[RPBE] O interstitial at the asymmetric 70° (10 -6 -4 1)/(8 -6 -2 -9) grain boundary in hcp Ru, site ranked 2 of 137 by stability with a machine-learned interatomic potential (1 = most stable), 0.99 solute atoms/nm² (remark: not checked against measurements): energy change on moving the solute from its most stable site in bulk Ru to this site (negative if bound) = -2.31 eV